{"formula": "Tl2WMoO8", "sg": "No. 143", "xc": "r2SCAN+rVV10", "atomic volume [Å3/atom]": 17.1}
{"formula": "ScFePtGa7", "sg": "No. 107", "xc": "DFT (r2SCAN)", "magnetization M [μB per atom]": 0.00}
{"formula": "Rb2BaNb2O7", "sg": "No. 12", "xc": "DFT (r2SCAN)", "highest Γ-point phonon frequency without LO–TO splitting [cm⁻¹]": 811, "phonon frequency ω of the strongest Raman-active mode with 120 < ω < 400 cm⁻¹ [cm⁻¹]": 187, "dS/dΩ of the strongest Raman line within 120–400 cm⁻¹ [10⁻⁹ per cm and steradian]": 1345.5, "total Raman efficiency S_tot in the 120–400 cm⁻¹ window without LO lines [10⁻⁹ per cm and steradian]": 2042.7, "area of the most intense Raman band in the 120–400 cm⁻¹ range as a percentage of the full-spectrum area [%]": 24}
{"formula": "Mg2P", "sg": "No. 225", "case": "wavelength: 532, thickness: 10", "xc": "DFT (PBEsol)", "reflectivity difference ΔR between polarisations at λ = 532 nm [points]": 0}